First-principles data

1. [Al(NMe2)3]2 adsorbed on hydroxylated α-Al2O3(0001), with 15.3 bridging OH per nm², 0.73 intact molecules per nm²: rev-vdW-DF2//r2SCAN+rVV10 (remark: not checked against measurements) adsorption energy (negative if bound) -0.85 eV